Calculated properties

Q: What does rev-vdW-DF2 give for SnGe3SSe3 in Pm?
A: The arithmetic mean of the Voigt and Reuss shear moduli is 19.43 GPa, the Young's modulus E in the Hill approximation is 47.65 GPa and the Hill-averaged Poisson ratio is 0.226.

Task: estimate the SevenNet-l3i5 (machine-learned potential) result for monoclinic In$_2$Ga$_3$AlN$_6$ in Cm.
Answer: arithmetic mean of the Voigt and Reuss shear moduli 76.95 GPa and Young's modulus E in the Hill approximation 198.4 GPa